crystal	symmetry	case	functional	result
tetragonal Ti2N (dititanium nitride)	P42/mnm, No. 136	Zn_N defect	DFT (r2SCAN)	Zn site moment, m(Zn) 0 μ_B; trace of the relaxation volume tensor 18.5 Å³; closest Zn-Ti contact 2.29 Å
hexagonal AlTi2N	P63/mmc, No. 194	interstitial Zn (Zn_i) diffusion	DFT (r2SCAN)	μ(Zn) at the transition state 0 μ_B; relaxation volume ΔV_rel at the transition state 11.2 Å³; closest Zn-Al contact in the saddle-point configuration 2.22 Å; closest Zn-Ti contact in the saddle-point configuration 2.54 Å